Task: estimate the r2SCAN+DMFT at 600 K with J = 1.1 eV and a fixed double counting result for beta-manganese monoboride (j: 1.1, double counting: fixed, bands: r2scan, kelvin: 600).
Answer: relative change in resistivity for a tenfold reduction in the assumed scattering rate 2 %, S²σ (paramagnetic, DMFT, T = 600 K) 0.0 μW/(cm K²) and paramagnetic DMFT electronic thermal conductivity at 600 K 8.7 W/(m K)

Task: estimate the r2SCAN result for ZrBaTeO₆ (#163).
Answer: theoretical minimum direct band gap 3.51 eV